Q: What does DFT (PBEsol) give for vacancy-mediated diffusion of substitutional Ag paired with a vacancy on the Al sublattice along the Σ3 (112)[1-10] symmetric tilt boundary of CsCl-type IrAl (remark: not checked against measurements)?
A: The E_seg relative to the same defect in bulk IrAl (negative = bound) is -0.24 eV.